Calculations on ScInGe in Cmcm, no. 63 with SOGGA yield a near-Fermi-level density of states (DOS, window half-width ≈ 0.2 eV) of 0.425 states/eV per atom.

With optB88-vdW, we obtain for W<sub>2</sub>VS<sub>4</sub>Te<sub>2</sub> in P3m1, no. 156 a near-Fermi-level density of states (DOS, window half-width ≈ 0.2 eV) of 0.273 states/eV per atom, a spin polarization near the Fermi level of -13.49 % and a maximum spin magnetic moment on a single atom of 0.673 μB.

With HSE12s, we obtain for TiRh3 in Pm-3m (remark: doubtful: the k-mesh, or the interpolation on it, may be too coarse) a near-Fermi-level density of states (DOS, window half-width ≈ 0.2 eV) of 0.560 states/eV per atom.

With HSE06, we obtain for Y<sub>2</sub>SnC in P6<sub>3</sub>/mmc, no. 194 a near-Fermi-level density of states (DOS, window half-width ≈ 0.2 eV) of 0.271 states/eV per atom.